Simulation summary

Formula & Method & Remark & Segregation energy from its most stable site in bulk W (negative if bound) [eV] \\
\hline
O diffusion along the Σ13 (431)[-111] symmetric tilt grain boundary in bcc W & RPBE & the same calculation in r2SCAN missed its lab check & -2.78 \\